- aqueous oxidation of the Si-Si bond of Si(OH)3-SiH3 (a cluster model of silicon) by peracetic acid with HF, +3 explicit H2O, [preassociated etchant] = 1 M, stepwise oxidation: B3LYP-D4/C-PCM (remark: this method missed its lab check) increase in Gibbs energy at 25 °C across the pair of points setting the barrier in ωB97M-V 66.7 kJ/mol
- B–O bond-breaking reaction between the borosilicate glass model cluster [B(OH)3-OSiH3]⁻ and HF2⁻ in aqueous medium, microsolvated by 3 additional H2O, c(etchant) = 1 mol/L, dissociative path: B3LYP-D4/C-PCM (remark: this method missed its lab check; continuum solvation is poor at so high a charge) increase in Gibbs energy at 25 °C across the pair of points setting the barrier in ωB97M-V 36.6 kJ/mol
- cleavage of the Sn–O bond by aqueous F⁻ in the Sn(OH)2F-OSn(OH)3 cluster model of SnO2, with 3 extra explicit water molecules and 1 M etchant, route where the new group first attaches to the metal: B3LYP-D4/C-PCM (remark: this method missed its lab check; the metal has fewer neighbors than in many solids, so may react far more easily than its film; the metal may hold too few waters; ωB97M-V's barriers on metals are below measured ones; forms with a further bridge, which can be much lower, were left out) increase in Gibbs energy at 25 °C across the pair of points setting the barrier in ωB97M-V 54.6 kJ/mol
- aqueous SiH2(SiH3)-H + HF2⁻ reaction (Si-H cleavage, Si cluster model), explicit solvation by 3 further H2O, 1 mol dm⁻³ etchant, by an associative mechanism: B3LYP-D4/C-PCM (remark: this method missed its lab check) increase in Gibbs energy at 25 °C across the pair of points setting the barrier in ωB97M-V 89.9 kJ/mol
- Si–N bond-breaking step in wet etching of silicon nitride by aqueous HF in the presence of H3O⁺ (Si(OH)-NH at one corner of a Si4(NH)6 cage cluster, H at the others), 3 extra explicit H2O, [preassociated etchant] = 1 M, direct route, no adduct: B3LYP-D4/C-PCM (remark: this method missed its lab check; ωB97M-V's Si-N barriers are far below those from measured etch rates) increase in Gibbs energy at 25 °C across the pair of points setting the barrier in ωB97M-V 20.7 kJ/mol
- aqueous oxidation of the Si-H bond of Si(OSiH3)(SiH3)(OH)-H (a cluster model of silicon with oxygen) by HO2⁻, 3 extra explicit H2O, [etchant] = 1 M, multistep oxidation pathway: B3LYP-D4/C-PCM (remark: this method missed its lab check) increase in Gibbs energy at 25 °C across the pair of points setting the barrier in ωB97M-V 55.6 kJ/mol
- acidic Si–C hydrolysis (cluster: Si(CH3)3-CH3, model for: low-k SiCOH, etchant: aq. H3O⁺), microsolvated by 3 additional H2O, c(etchant) = 1 mol/L, dissociative path: B3LYP-D4/C-PCM (remark: this method missed its lab check; probably too high, as the hydronium must stay beside the bond) increase in Gibbs energy at 25 °C across the pair of points setting the barrier in ωB97M-V 159.0 kJ/mol
- cleavage of the Ge–O bond by aqueous HF2⁻ in the Ge(OH)3-OGe(OH)3 cluster model of GeO2, explicit solvation by 3 further H2O, 1 mol dm⁻³ etchant, by an associative mechanism: B3LYP-D4/C-PCM (remark: this method missed its lab check) increase in Gibbs energy at 25 °C across the pair of points setting the barrier in ωB97M-V 27.9 kJ/mol
- aqueous oxidation of the Si-Si bond of Si(OSiH3)(SiH3)(OH)-SiH3 (a cluster model of silicon with oxygen) by HO2⁻, 3 extra explicit H2O, [etchant] = 1 M, multistep oxidation pathway: B3LYP-D4/C-PCM (remark: this method missed its lab check) increase in Gibbs energy at 25 °C across the pair of points setting the barrier in ωB97M-V 38.0 kJ/mol
- oxidation of the Ge–Si bond in the SiGe cluster model GeHF2-SiH3 by H2O2 in aqueous solution, 3 extra explicit H2O, [etchant] = 1 M, multistep oxidation pathway: B3LYP-D4/C-PCM (remark: this method missed its lab check; ωB97M-V's barriers for Ge and SiGe are far above those from measured etch rates) increase in Gibbs energy at 25 °C across the pair of points setting the barrier in ωB97M-V 56.2 kJ/mol
- the aqueous oxidation of the Si-Si bond of Si(OH)3-SiH3 (a cluster model of silicon) by H2O2 with H3O⁺, 3 further explicit waters, etchant at 1 mol/L, its parts already together, multistep oxidation: B3LYP-D4/C-PCM (remark: this method missed its lab check) increase in Gibbs energy at 25 °C across the pair of points setting the barrier in ωB97M-V 85.3 kJ/mol
- aqueous cleavage of the Si-Si bond of Si(OSiH3)(SiH3)2-SiH3 (a cluster model of silicon under its native oxide) by F⁻, explicit solvation by 3 further H2O, 1 mol dm⁻³ etchant, by an associative mechanism: B3LYP-D4/C-PCM (remark: this method missed its lab check) increase in Gibbs energy at 25 °C across the pair of points setting the barrier in ωB97M-V 109.6 kJ/mol
- cleavage of the Hf–O bond by aqueous HF2⁻ in the Hf(OH)3-OHf(OH)3 cluster model of HfO2, 1 further explicit water, etchant at 1 mol/L, a path on which the metal first binds the new group: B3LYP-D4/C-PCM (remark: this method missed its lab check; the metal has fewer neighbors than in many solids, so may react far more easily than its film; the metal may hold too few waters; with so few waters the separated reactants lie too high, so the etchant seems too reactive; ωB97M-V's barriers on metals are below measured ones; forms with a further bridge, which can be much lower, were left out) increase in Gibbs energy at 25 °C across the pair of points setting the barrier in ωB97M-V 51.8 kJ/mol
- HF-assisted hydrolysis of the Si-Br bond of SiH(SiH3)2-Br (cluster model of halogen-etched Si) in water, explicit solvation by 3 further H2O, 1 mol dm⁻³ etchant, by an associative mechanism: B3LYP-D4/C-PCM (remark: this method missed its lab check; rough, as its top isn't a saddle) increase in Gibbs energy at 25 °C across the pair of points setting the barrier in ωB97M-V 36.7 kJ/mol
- the aqueous oxidation of the Si-C bond of Si(OH)3-CH2SiH3 (a cluster model of SiC or SiCO) by H2O2, 3 further explicit waters, etchant at 1 mol/L, multistep oxidation: B3LYP-D4/C-PCM (remark: this method missed its lab check) increase in Gibbs energy at 25 °C across the pair of points setting the barrier in ωB97M-V 154.7 kJ/mol
- the aqueous cleavage of the Si-O bond of Si(OSiH3)2(CH3)-OSiH3 (a cluster model of a low-k organosilicate) by F⁻, 3 further explicit waters, etchant at 1 mol/L, associative path: B3LYP-D4/C-PCM (remark: this method missed its lab check) increase in Gibbs energy at 25 °C across the pair of points setting the barrier in ωB97M-V 96.5 kJ/mol
- silicon–hydrogen bond cleavage in SiF3-H by HF under aqueous conditions, explicit solvation by 3 further H2O, 1 mol dm⁻³ etchant, by an associative mechanism: B3LYP-D4/C-PCM (remark: this method missed its lab check) increase in Gibbs energy at 25 °C across the pair of points setting the barrier in ωB97M-V 59.3 kJ/mol
- HF attack on a Si(GeH3)2F-GeH3 cluster representing SiGe with Si–Ge bond rupture in aqueous medium, explicit solvation by 3 further H2O, 1 mol dm⁻³ etchant, by an associative mechanism: B3LYP-D4/C-PCM (remark: this method missed its lab check; ωB97M-V's barriers for Ge and SiGe are far above those from measured etch rates) increase in Gibbs energy at 25 °C across the pair of points setting the barrier in ωB97M-V 101.5 kJ/mol
- the aqueous cleavage of the Si-C bond of Si(OH)3-CH2CH2SiH3 (a cluster model of SiC or SiCO) by F⁻, 3 further explicit waters, etchant at 1 mol/L, associative path: B3LYP-D4/C-PCM (remark: this method missed its lab check) increase in Gibbs energy at 25 °C across the pair of points setting the barrier in ωB97M-V 190.4 kJ/mol
- the aqueous cleavage of the Ga-O bond of GaF2(H2O)-OGa(OH)2(H2O) (a cluster model of Ga2O3) by H3PO4, 3 further explicit waters, etchant at 1 mol/L, a path on which the metal first binds the new group: B3LYP-D4/C-PCM (remark: this method missed its lab check; the metal has fewer neighbors than in many solids, so may react far more easily than its film; the metal may hold too few waters; ωB97M-V's barriers on metals are below measured ones; forms with a further bridge, which can be much lower, were left out) increase in Gibbs energy at 25 °C across the pair of points setting the barrier in ωB97M-V 35.1 kJ/mol
- Si(CH3)3-OSiH3 + H2O reaction (aqueous, NH3-assisted, Si-O cleavage, low-k OSG cluster model), direct reaction in 1 M etchant without forming an adduct, 3 extra explicit solvent waters: B3LYP-D4/C-PCM (remark: this method missed its lab check) increase in Gibbs energy at 25 °C across the pair of points setting the barrier in ωB97M-V 109.6 kJ/mol
- wet-etch step in which aqueous HF and H3O⁺ together break the Ge-O bond of the SiGe oxide model Ge(OH)3-OSiH3, 3 additional explicit water molecules, 1 M preassociated etchant, associative pathway: B3LYP-D4/C-PCM (remark: this method missed its lab check) increase in Gibbs energy at 25 °C across the pair of points setting the barrier in ωB97M-V 34.1 kJ/mol
- wet-etch reaction in which aqueous F⁻ breaks the Si-H bond of a SiH2(GeH3)-H cluster modeling SiGe, explicit solvation by 3 further H2O, 1 mol dm⁻³ etchant, by an associative mechanism: B3LYP-D4/C-PCM (remark: this method missed its lab check) increase in Gibbs energy at 25 °C across the pair of points setting the barrier in ωB97M-V 125.6 kJ/mol
- aqueous cleavage of the Si-O bond of Si(OH)3-OSO2OH (a cluster model of SiO2 in sulfuric acid) by acid hydrolysis with H3O⁺, explicit solvation by 3 further H2O, 1 mol dm⁻³ etchant, by an associative mechanism: B3LYP-D4/C-PCM (remark: this method missed its lab check; probably too high, as the hydronium must stay beside the bond) increase in Gibbs energy at 25 °C across the pair of points setting the barrier in ωB97M-V 24.2 kJ/mol